Calculated properties

Calculations on SiGe (Ama2, orthorhombic) with PBEsol yield a maximum distance from Si to its first-shell neighbors of 2.426 angstrom.